Computed values

Within r2SCAN, hexagonal Au3Ta (space group P-6m2) is found to have a formation energy of -0.01 eV per atom.
orthorhombic Co6NbTi5 (space group Cmmm) (at 4 GPa) was studied in r2SCAN, where its calculated bandgap equals 0.00 eV.